{"compound": "anatase TiO2 with 4 interstitial H and 1 Ti vacancy in 8 formula units", "system": "lowest-energy arrangement identified, zero stress, space group P1, ideal anatase setting with a ≤ b, monodomain, clamped (constant-strain) response at 0 K", "method": "r2SCAN+rVV10 with PBEsol's Born charges and ε∞", "remark": "this method missed its lab check", "a-axis relative permittivity between −1 and +1 MV/cm": 44.6, "ΔPa at E = 1 MV/cm (stiffer polarity) [μC cm⁻²]": 3.80, "volumetric energy density on charging to 1 MV cm⁻¹ in the dielectrically stiffer sense along a [J/cm³]": 1.89, "polarization change ΔP along a under 1 MV/cm applied in the dielectrically softer sense [μC cm⁻²]": 3.93, "energy storage density at 1 MV/cm along the a axis, in the softer sense [J/cm³]": 1.96}
{"compound": "SrTiO3 in its perovskite form", "system": "(001) film at +1% biaxial strain, space group Ima2, pseudocubic axes a ≤ b, single domain at 0 K and fixed strain", "method": "r2SCAN+rVV10 with PBEsol's Born charges and ε∞", "remark": "this method missed its lab check; the cell is polar, so this may be a frozen ferroelectric's response; omits the quantum motion that keeps real SrTiO3 non-polar", "large-signal εr (E ⊥ film plane, ±1 MV/cm)": 150, "electric-field-induced polarisation normal to the film plane at 1 MV/cm [μC cm⁻²]": 13.20, "stored energy density U (E = 1 MV/cm, out of plane) [J/cm³]": 5.73}
{"compound": "rutile TiO2 with 1 Ti replaced by Ba and 1 oxygen vacancy in a supercell of 12 formula units", "system": "configuration: lowest energy found, geometry: stress-free, space group: P1, axes: ideal rutile with a ≤ b, single domain, 0 K, fixed strain", "method": "LDA", "remark": "the same calculation in r2SCAN+rVV10 missed its lab check; the rutile cell is probably only metastable; the rutile cell is partly reconstructed; the rutile cell can't hold a distortion that may lower it; seems to include a switch that may be irreversible; the cell is polar, so this may be a frozen ferroelectric's response; undoped rutile TiO2 comes out much too soft", "secant permittivity along c between ±1 MV/cm": 187, "field-induced polarisation along c at 1 MV/cm, stiffer sense [μC cm⁻²]": 9.79, "energy-storage density W at E = 1 MV/cm (E ∥ c, stiffer polarity) [J/cm³]": 4.86, "polarization change ΔP from 0 to 1 MV/cm along the softer of the ±c directions [μC cm⁻²]": 23.07, "energy stored per unit volume at 1 MV/cm with the field along c in the more easily polarised sense [J/cm³]": 10.68}
{"compound": "perovskite-type SrTiO3 co-doped on the Ti sublattice with 1 Al and 1 Ta per 8 formula units", "system": "most stable configuration found, fully relaxed, Pm symmetry, pseudocubic a ≤ b ≤ c, clamped single-domain values at 0 K", "method": "LDA", "remark": "the same calculation in r2SCAN+rVV10 missed its lab check; the cell is polar, so this may be a frozen ferroelectric's response; omits the quantum motion that keeps real SrTiO3 non-polar", "secant permittivity along c between ±1 MV/cm": 126, "electric-field-induced polarisation in the c direction at 1 MV/cm [μC cm⁻²]": 11.03, "charged energy density for a c-axis field of 1 MV/cm [J/cm³]": 4.61}